Simulation summary

compound, case, theory, remark, result
CuScS2 (11-20) [P3m1] covered by terbium (0001) [P6_3/mmc], -, r²SCAN+rVV10, this method failed a lab check: work of separation, work of separation 2.01 J/m²
strontium bismuth tantalate (100) [Cmc2_1] covered by arsenic telluride (001) [C2/m], -, r²SCAN+rVV10, -, work of separation 0.34 J/m²; shortest distance across 1.91 Å; interface dipole -0.70 eV
MgMoN2 (10-10) [P6_3/mmc] covered by AlInN2 (100) [Pmc2_1] [wurtzite (11-20)], -, r²SCAN+rVV10, -, work of separation 1.62 J/m²; shortest distance across 1.89 Å; interface dipole 0.37 eV
In0.875Al0.125As0.125Sb0.875–InAs1−xSbx (x = 0.9375) heterointerface grown on InAs0.0625Sb0.9375(110), -, HSE06 with spin–orbit coupling, a layer has next to no gap, electron barrier from the first layer into the second -0.014 eV; hole barrier from the first layer into the second -0.033 eV; theoretical first layer's gap 0.051 eV; theoretical second layer's gap 0.004 eV
a-Zr0.9Ti0.1O2/4H-SiC interface, -, dielectric-dependent PBE0, a learned potential made the glass, theoretical insulator gap 5.527 eV
lead (001)/lanthanum indate (100) stack, -, r²SCAN+rVV10 with HSE06 band edges, -, electron barrier 1.08 eV
gold (001)/ditungsten carbide (111) stack, -, r²SCAN+rVV10, -, work of separation 2.95 J/m²; work of adhesion (at most twice the metal's surface energy) 2.79 J/m²; contact angle 0 degrees; spacing 1.65 Å
Al0.125Ga0.875As0.875P0.125–aluminum arsenide heterointerface grown on GaAs(110), -, HSE06 with spin–orbit coupling, -, electron barrier from the first layer into the second -0.016 eV; hole barrier from the first layer into the second 0.467 eV; theoretical first layer's gap 1.518 eV; theoretical second layer's gap 1.969 eV
molybdenum (110)/lanthanum oxide (0001) stack, -, r²SCAN+rVV10, -, spacing 1.52 Å
titanium aluminide (101)/tungsten trioxide (−101) stack, -, r²SCAN+rVV10 with HSE06 band edges, -, electron barrier -0.04 eV
Ga2AsP (100) [P-4m2] [zincblende (110)]/copper indium diselenide (110) [I-42d] interface, -, r²SCAN+rVV10 with HSE06 band edges, not checked against measurements, valence offset (film less substrate) 0.05 eV; conduction offset (film less substrate) 1.06 eV
interface between molybdenum phosphide and H-terminated diamond (110), -, DFT (r2SCAN), -, interface energy 1.01 J/m²
palladium (111)/strontium stannate (001) stack, -, r²SCAN+rVV10, -, spacing 1.66 Å
N in place of As or P at the interface of In0.5Ga0.5As on InP(001), 1.43×10¹⁴ per cm², DFT (r2SCAN), -, "energy relative to the main interface site (in place of P, in the interior of InP) 0.01 eV; energy relative to the main interface site (in place of P, in the sixth atomic layer of InP) 0.01 eV; energy relative to the main interface site (in place of P, in the fourth atomic layer of InP) 0.00 eV; energy relative to the main interface site (in place of P, in the second atomic layer of InP) 0.01 eV; energy relative to the main interface site (in place of As, in the first atomic layer of In0.5Ga0.5As) 0.03 eV; energy relative to the main interface site (in place of As, in the interior of In0.5Ga0.5As) 0.11 eV"
palladium (001)/niobium nitride (001) stack, -, r²SCAN+rVV10, -, work of separation 2.94 J/m²; work of adhesion (at most twice the metal's surface energy) 2.94 J/m²; contact angle 66 degrees; spacing 1.99 Å
germanium (110) [Fd-3m]/zinc tin phosphide (110) [I-42d] interface, -, hybrid DFT (HSE06), not checked against measurements, valence offset (film less substrate) 0.86 eV; conduction offset (film less substrate) -0.15 eV